Computed values

At the r2SCAN level, an ordered alloy with Sb on 1 of 8 N sites in AlN (P63mc) (wurtzite structure, neutral Al8N7Sb cell of symmetry P3m1) (remark: good to about 1 Å³) shows a volume change per Sb atom (from the pure host) of 27.0 Å³.